DFT results

r²SCAN run on Sb4Sr5V [P1] finished: volume = 33.5 Å³ per atom
r²SCAN run on MnScN2 [P-4b2] finished: volume = 10.5 Å³ per atom
r2SCAN+rVV10 run on Ni3P5W [Imm2] finished: ΔH_f = -0.21 eV per atom
r²SCAN run on B20Li3Mo4Nb3 [P2/m] finished: net spin moment = 0.00 μB per atom
r²SCAN run on Be4CaP2Si [R-3m] finished: ρ = 2.36 g/cm^3, energy relative to the most stable decomposition products = 97 meV atom⁻¹, E_coh = 4.03 eV per atom
r²SCAN run on C4Re2ScW2 [P6_3mc], (20-21) facet (remark: perhaps lowered by a distortion) finished: specific surface energy = 2.75 J m-2
r²SCAN run on Nb2Sr [Cmcm] finished: ΔH_f = 0.05 eV per atom
r²SCAN run on BaCrH6Ru [P4_3] finished: largest atomic magnetic moment = 2.74 Bohr magnetons, saturation magnetic polarisation J_s = 0.00 T, min(E_non-FM) − E_FM = -26.2 meV per magnetic atom